Calculations on a neutral N atom on C's site in H-covered diamond(111) (0.88 nm² cell) with r²SCAN+rVV10 (remark: a carrier lies partly on the slab's underside) yield a mean length of the N atom's bonds to the host (in the top atomic layer, without that site's H) of 1.50 Å. With r²SCAN+rVV10, we obtain for a neutral N atom on Si's site in clean Si(111)-2×2 with adatoms (1.54 nm² cell) an average bond length between a N atom in the sixth atomic layer and its host neighbors of 1.84 angstrom.